Simulation summary

## AgCoTi4 (P4/mmm)
WC results
net moment: 0.07 μB per atom

## EuSn2 (P-3m1)
DFT-PBEsol results
net moment: 2.33 μB per atom

## TiAu2 (I4/mmm), +1.2% biaxial strain in the (100) plane
DFT (LDA) results
net moment: 0.09 μB per atom

## Fe6GeSn (P4/mmm), in the unit cell of Fe6GaGe
HISS results
net moment: 2.21 μB per atom